DFT results

RPBE gives germanium grain-boundary diffusion along the CSL Σ5 (310)[001] symmetric tilt boundary in face-centred cubic gold (remark: the same calculation in r2SCAN missed its lab check; may depend on the cell's width) a ΔE_int for Ge (interstitial or interstitialcy, relative to the most stable Ge state there) of 0.17 eV.